Computed values

At the PET-MAD-S 1.6 (machine-learned potential) level, Ga2BP3 (Imm2) shows a lowest optical phonon at the zone centre (negative if imaginary) of 114.6 cm⁻¹, a mean lattice thermal conductivity at 300 K of 46.10 W/(m K) and a mean lattice thermal conductivity at 300 K with a single isotope of each element of 49.01 W/(m K).
At the r2SCAN+D3(BJ) level, SnSTe (P63mc, no. 186) (-1% uniaxial strain parallel to [1-100]) shows a lowest optical phonon at the zone centre (negative if imaginary) of 24.10 cm⁻¹.
According to mBEEF, CdAl4Sb4Te (R3m, no. 160) has an electron effective mass of 0.19 electron masses.
According to WC, Rb2TaSI5 (I4mm) (remark: doubtful) has a hole mass (harmonic mean over directions) of 0.861 m_e.